{"formula": "CuAl2", "sg": "I4/mcm", "case": "N trapped at a vacancy of Al, N next to 4 Al", "xc": "PBEsol on rescaled r2SCAN geometries", "remark": "not checked against measurements", "binding energy of interstitial nitrogen to the vacancy excluding ZPE (positive for attraction) [eV]": 0.24, "energy released when the vacancy captures an interstitial N atom (positive if exothermic, with r²SCAN zero-point correction) [eV]": 0.24}
{"formula": "IrAl", "sg": "Pm-3m, no. 221", "case": "V_Al–N complex, N coordination: 3 Al + 2 Ir", "xc": "r2SCAN+rVV10 on rescaled r2SCAN geometries", "remark": "not checked against measurements; the real crystal is probably full of vacancies, unlike this ideal one", "binding energy of interstitial nitrogen to the vacancy excluding ZPE (positive for attraction) [eV]": 0.16, "energy released when the vacancy captures an interstitial N atom (positive if exothermic, with r²SCAN zero-point correction) [eV]": 0.14}